Simulation summary

Ge₂MgSrZn₂ in P3̄m1, (112̄0)-oriented surface, 10.7 Å film by DFT-LDA -> density of states N(E) averaged over approximately EF ± 0.2 eV 0.142 states/eV per atom